Calculated properties

## vacancy-compensated Cr-doped HfO₂ (monoclinic, P21/c) with 18.8% Cr on cation sites and 4.69% vacancies on O sites, σ = 0, single SQS configuration, Hf₂₆Cr₆O₆₁
r²SCAN+rVV10 results
mean Bader charge of Cr: 1.85 e
mean Bader charge of Hf: 2.71 e
mean Bader charge of O: -1.34 e